[HSEsol] NaBeAs (space group P63/mmc): net magnetic moment = 0.00 μB per atom
[r2SCAN] Ta6Ni8Os8Be7 (space group Fm-3m): net magnetic moment = 0.00 μB per atom